Computed values

SbSeBr (Pnma) by r²SCAN+D4 → magnetic moment 0.00 μB/atom
Bi2Sb2Te3 (R-3m) by r²SCAN+D4 → magnetic moment 0.00 μB/atom
Ti2W3N5 (Ama2) by GGA-PBEsol → magnetic moment 0.00 μB/atom
MgNiHfTi3O10 (P2/m) by HSE → magnetic moment 0.00 μB/atom
Na3ScV2O8 (Pnnm) by r²SCAN → magnetic moment 0.00 μB/atom
Y5Si4 (Pnma) by LDA → magnetic moment 0.00 μB/atom
Mg8Sn3Se14 (P2/c) by r²SCAN+rVV10 → magnetic moment 0.00 μB/atom
MgAu2SnO4 (C2/c) by HSE → magnetic moment 0.00 μB/atom
KCuSe (P63/mmc) by r²SCAN+rVV10 → magnetic moment 0.00 μB/atom
TlCl3 (R-3c) by r²SCAN+rVV10 → magnetic moment 0.00 μB/atom
LiTi2O2N (P63/mmc) by r²SCAN → magnetic moment 0.00 μB/atom
Al4Mo2O9 (P-3c1) by r²SCAN+U → magnetic moment 0.00 μB/atom